Simulation summary

crystal	case	functional	remark	formation energy (charge +2) [eV]	formation energy (charge +1) [eV]
nitrogen interstitial close to the amorphous Al2O3/amorphous InGa3Zn2O8 interface	0.7 Å into the amorphous InGa3Zn2O8 from interface 2, bonded to 1 In + 2 O at charge +3, bonded to 1 Ga + 1 O + 2 Zn at charge -1, Fermi level at the VBM of amorphous InGa3Zn2O8, against N2 molecules	HISS	one site in one model; includes a wider rearrangement of the stack; not checked against measurements	-2.61	0.06